{"compound": "CuAu-I ordered GaInAs₂", "system": "C_As–C_As complex, In and Ga layered alternately on (001) planes (idealized ordering of a mostly random alloy), defect charge +2, C1 symmetry", "method": "RPBE at r2SCAN's lattice", "bond length C-C (at the defect, 64-site cell, one k-point) [Å]": 1.267}